Calculated properties

Task: estimate the r2SCAN+rVV10 result for InAu2BaSe4 [I222].
Answer: Ba 5p orbital occupancy per atom 6.0, Ba 5p-band center vs. E_F (occupied states) -12.52 eV, Au 5d orbital occupancy per atom 9.6, Au 5d-band center vs. E_F (occupied states) -3.59 eV, In 5s orbital occupancy per atom 1.0 and In 5s-band center vs. E_F (occupied states) -6.23 eV

Q: What does DFT-r2SCAN give for Ru2CoLa2 [Immm]?
A: The Ru 4d orbital occupancy per atom is 7.4 and the Ru 4d-band center vs. E_F (occupied states) is -1.99 eV.

Q: What does DFT-r2SCAN give for Ga2Cu3Ni [C2/m]?
A: The Ni 3d orbital occupancy per atom is 8.9, the Ni 3d-band center vs. E_F (occupied states) is -2.01 eV, the Cu 3d orbital occupancy per atom is 9.8, the Cu 3d-band center vs. E_F (occupied states) is -3.23 eV, the Ga 4s orbital occupancy per atom is 1.2 and the Ga 4s-band center vs. E_F (occupied states) is -7.07 eV.

Q: What does r2SCAN+U+rVV10 give for PbCu(SO4)(OH)2 [P21/m]?
A: The Pb 6s orbital occupancy per atom is 1.9, the occupied Pb 6s band center relative to the valence band maximum is -5.97 eV, the Pb 6p orbital occupancy per atom is 0.9, the occupied Pb 6p band center relative to the valence band maximum is -4.62 eV, the Cu 3d orbital occupancy per atom is 9.2 and the occupied Cu 3d band center relative to the valence band maximum is -3.44 eV.

Task: estimate the DFT-r2SCAN result for BiPd8Fe2 [C2/m].
Answer: Fe 3d orbital occupancy per atom 6.3, Fe 3d-band center vs. E_F (occupied states) -4.02 eV, Pd 4d orbital occupancy per atom 9.4, Pd 4d-band center vs. E_F (occupied states) -2.91 eV, Bi 6s orbital occupancy per atom 1.7 and Bi 6s-band center vs. E_F (occupied states) -11.43 eV

Q: What does r2SCAN+U give for EuV(PO4)2 [C2/m]?
A: The Eu 5d orbital occupancy per atom is 0.9, the Eu 5d-band center vs. E_F (occupied states) is -5.04 eV, the Eu 4f orbital occupancy per atom is 6.6, the Eu 4f-band center vs. E_F (occupied states) is -0.70 eV, the V 3d orbital occupancy per atom is 3.0 and the V 3d-band center vs. E_F (occupied states) is -3.32 eV.

Q: What does r2SCAN+rVV10 give for ZrHg3O2F6 [P-3m1]?
A: The Hg 5d orbital occupancy per atom is 9.8, the occupied Hg 5d band center relative to the valence band maximum is -4.44 eV, the Zr 4d orbital occupancy per atom is 1.5, the occupied Zr 4d band center relative to the valence band maximum is -3.96 eV, the O 2p orbital occupancy per atom is 5.1 and the occupied O 2p band center relative to the valence band maximum is -2.46 eV.

Q: What does DFT-r2SCAN give for Mn3YGe2 [C2/m]?
A: The Y 4d orbital occupancy per atom is 2.2, the Y 4d-band center vs. E_F (occupied states) is -2.57 eV, the Mn 3d orbital occupancy per atom is 5.6, the Mn 3d-band center vs. E_F (occupied states) is -3.21 eV, the Ge 4s orbital occupancy per atom is 1.4 and the Ge 4s-band center vs. E_F (occupied states) is -9.29 eV.

Q: What does DFT-r2SCAN give for Al3CuRh2 [P4/mmm]?
A: The Rh 4d orbital occupancy per atom is 8.5, the Rh 4d-band center vs. E_F (occupied states) is -3.44 eV, the Cu 3d orbital occupancy per atom is 9.7, the Cu 3d-band center vs. E_F (occupied states) is -4.12 eV, the Al 3p orbital occupancy per atom is 2.2 and the Al 3p-band center vs. E_F (occupied states) is -4.64 eV.

Task: estimate the DFT-r2SCAN result for TiMn3Ag3S8 [R-3m].
Answer: Ag 4d orbital occupancy per atom 9.8, Ag 4d-band center vs. E_F (occupied states) -3.77 eV, Mn 3d orbital occupancy per atom 5.2, Mn 3d-band center vs. E_F (occupied states) -3.45 eV, Ti 3d orbital occupancy per atom 2.5 and Ti 3d-band center vs. E_F (occupied states) -3.44 eV

Task: estimate the DFT-r2SCAN result for Pb3Zr5Ge [P63/mcm].
Answer: Zr 4d orbital occupancy per atom 3.1, Zr 4d-band center vs. E_F (occupied states) -1.72 eV, Pb 6s orbital occupancy per atom 1.4, Pb 6s-band center vs. E_F (occupied states) -9.14 eV, Pb 6p orbital occupancy per atom 2.9 and Pb 6p-band center vs. E_F (occupied states) -2.57 eV

Q: What does DFT-r2SCAN give for SnInIrBa [R3m]?
A: The Ba 5p orbital occupancy per atom is 5.9, the Ba 5p-band center vs. E_F (occupied states) is -13.78 eV, the Ir 5d orbital occupancy per atom is 8.3, the Ir 5d-band center vs. E_F (occupied states) is -2.16 eV, the In 5s orbital occupancy per atom is 1.3 and the In 5s-band center vs. E_F (occupied states) is -5.43 eV.

Q: What does DFT-r2SCAN give for ZnNi3 [Cmmm]?
A: The Ni 3d orbital occupancy per atom is 8.9, the Ni 3d-band center vs. E_F (occupied states) is -1.97 eV, the Zn 3d orbital occupancy per atom is 10 and the Zn 3d-band center vs. E_F (occupied states) is -7.46 eV.

Q: What does r2SCAN+rVV10 give for GaScRb2Br6 [R-3]?
A: The Rb 4p orbital occupancy per atom is 6.0, the occupied Rb 4p band center relative to the valence band maximum is -10.22 eV, the Sc 3d orbital occupancy per atom is 1.6, the Ga 4s orbital occupancy per atom is 1.9, the occupied Ga 4s band center relative to the valence band maximum is -2.87 eV and the Ga 4p orbital occupancy per atom is 1.0.

Task: estimate the DFT-r2SCAN result for Cs2Rb2P2O7 [C2/m].
Answer: Cs 5p orbital occupancy per atom 5.9, occupied Cs 5p band center relative to the valence band maximum -6.50 eV, Rb 4p orbital occupancy per atom 6.0, occupied Rb 4p band center relative to the valence band maximum -9.36 eV, P 3p orbital occupancy per atom 1.1 and occupied P 3p band center relative to the valence band maximum -4.69 eV

Task: estimate the r2SCAN+U+rVV10 result for Fe2K3Br8 [P-1].
Answer: K 3p orbital occupancy per atom 6.0, K 3p-band center vs. E_F (occupied states) -13.27 eV, Fe 3d orbital occupancy per atom 6.1, Fe 3d-band center vs. E_F (occupied states) -5.39 eV, Br 4p orbital occupancy per atom 5.6 and Br 4p-band center vs. E_F (occupied states) -2.41 eV

Q: What does DFT-r2SCAN give for Pt5Sc4 [P63/mcm]?
A: The Sc 3d orbital occupancy per atom is 1.8, the Sc 3d-band center vs. E_F (occupied states) is -3.01 eV, the Pt 5d orbital occupancy per atom is 9.0 and the Pt 5d-band center vs. E_F (occupied states) is -3.55 eV.

Q: What does r2SCAN+U give for NpFePbO6 [P-31c]?
A: The Pb 6s orbital occupancy per atom is 1.9, the occupied Pb 6s band center relative to the valence band maximum is -5.44 eV, the Pb 6p orbital occupancy per atom is 0.7, the occupied Pb 6p band center relative to the valence band maximum is -3.57 eV, the Fe 3d orbital occupancy per atom is 5.6 and the occupied Fe 3d band center relative to the valence band maximum is -5.93 eV.

Q: What does DFT-r2SCAN give for Co12Ba2Si7 [P-6]?
A: The Ba 5p orbital occupancy per atom is 5.9, the Ba 5p-band center vs. E_F (occupied states) is -12.70 eV, the Co 3d orbital occupancy per atom is 8.0, the Co 3d-band center vs. E_F (occupied states) is -1.92 eV, the Si 3p orbital occupancy per atom is 3.1 and the Si 3p-band center vs. E_F (occupied states) is -3.83 eV.

Q: What does r2SCAN+U give for BiCo(PO4)2 [P-3m1]?
A: The P 3p orbital occupancy per atom is 1.0, the occupied P 3p band center relative to the valence band maximum is -5.01 eV, the O 2p orbital occupancy per atom is 5.0 and the occupied O 2p band center relative to the valence band maximum is -2.83 eV.

Task: estimate the DFT-r2SCAN result for NbO2F [Ima2].
Answer: Nb 4d orbital occupancy per atom 2.4, occupied Nb 4d band center relative to the valence band maximum -3.52 eV, O 2p orbital occupancy per atom 4.8, occupied O 2p band center relative to the valence band maximum -2.01 eV, F 2p orbital occupancy per atom 5.6 and occupied F 2p band center relative to the valence band maximum -3.58 eV

Task: estimate the DFT-r2SCAN result for Ce2N2Se [P-3m1].
Answer: Se 4p orbital occupancy per atom 4.5 and occupied Se 4p band center relative to the valence band maximum -1.73 eV

Task: estimate the DFT-r2SCAN result for Bi2WO6 [C2/m].
Answer: Bi 6s orbital occupancy per atom 1.8, occupied Bi 6s band center relative to the valence band maximum -8.26 eV, Bi 6p orbital occupancy per atom 1.2, occupied Bi 6p band center relative to the valence band maximum -3.70 eV, W 5d orbital occupancy per atom 3.1 and occupied W 5d band center relative to the valence band maximum -4.65 eV

Task: estimate the DFT-r2SCAN result for Sc5Ge2As [I4/mcm].
Answer: Sc 3d orbital occupancy per atom 1.9, Sc 3d-band center vs. E_F (occupied states) -1.67 eV, Ge 4s orbital occupancy per atom 1.4, Ge 4s-band center vs. E_F (occupied states) -8.86 eV, Ge 4p orbital occupancy per atom 3.3 and Ge 4p-band center vs. E_F (occupied states) -2.68 eV